DFT results

optB86b-vdW predicts that CaSn4Te5 (space group R-3m) has a volume of 32.3 Å³/atom.
DFT-r2SCAN predicts that Ga4Al2O9 (space group C2/m) has a volume of 10.1 Å³/atom.
r2SCAN+U+rVV10 gives SmCrTeO6 (space group P-31c) a volume of 12.6 Å³/atom.
DFT-r2SCAN predicts that CaSn2O5 (space group Cmcm) has a volume of 14.3 Å³/atom.